compound  system  functional  remark  result
bare Cu(110)  reaction Hf(NMe2)4 → Hf(NMe2)3* + NMe2* (Hf(NMe2)4 = tetrakis(dimethylamido)hafnium) at a full inhibitor layer of butanethiol (bound by BuSH → C4H9S* + ½ H2; 5.6 per nm²), 1.08 nm² cell, gas at 10 Pa  transition-state theory on r²SCAN+rVV10  not checked against measurements; a surface atom is drawn up, over an unknown barrier; from a constrained structure, not a true saddle; the inhibitors move aside, over an unknown barrier; with estimated vibrations  log10 of the prefactor of the reaction from the adsorbed state in s⁻¹ (250 °C) 9.9; log10 of the rate constant of the reaction from the adsorbed state in s⁻¹ (250 °C) -30.7
amorphous HfO₂ surface with an OH density of 6.7 nm⁻²  reaction O-[C4H12NSi]* + HfCl4 → O-HfCl3* + [C4H12NSi]Cl at a full inhibitor layer of bis(dimethylamino)dimethylsilane (bound by SiMe2(NMe2)2 + H* → SiC4H12N* + C2H7N; 1.7 per nm²), less one molecule per cell,, 1.19 nm² cell, gas at 10 Pa  transition-state theory on r²SCAN+rVV10  not checked against measurements; from a constrained structure, not a true saddle; one patch of a glass that a learned potential made; other bonds change too; with estimated vibrations  log10 of the prefactor of the reaction from the adsorbed state in s⁻¹ (250 °C) 13.1; log10 of the rate constant of the reaction from the adsorbed state in s⁻¹ (250 °C) -4.9
bare TiN(100)  reaction [C4H9S]* + SiH2I2 → I* + [C4H9S]SiH2I* at a full inhibitor layer of butanethiol (bound by BuSH → C4H9S* + ½ H2; 5.6 per nm²), less one molecule per cell,, 1.78 nm² cell, gas at 10 Pa  transition-state theory on r²SCAN+rVV10  not checked against measurements; other bonds change too; the reference layer relaxed to a lower form; with estimated vibrations  log10 of the prefactor of the reaction from the adsorbed state in s⁻¹ (400 °C) 13.4; log10 of the rate constant of the reaction from the adsorbed state in s⁻¹ (400 °C) 3.4
W (110), bare  reaction Ru(tmm)(CO)3 → Ru(tmm)(CO)2* + CO* (Ru(tmm)(CO)3 = tricarbonyl(trimethylenemethane)ruthenium) at a full inhibitor layer of butylphosphonic acid (bound by BuPO3H2 → PC4H10O3* + ½ H2; 5.4 per nm²), 1.48 nm² cell, gas at 10 Pa  transition-state theory on r²SCAN+rVV10  not checked against measurements; from a constrained structure, not a true saddle; the inhibitors move aside, over an unknown barrier; with estimated vibrations  log10 of the prefactor of the reaction from the adsorbed state in s⁻¹ (250 °C) 10.4; log10 of the rate constant of the reaction from the adsorbed state in s⁻¹ (250 °C) -67.2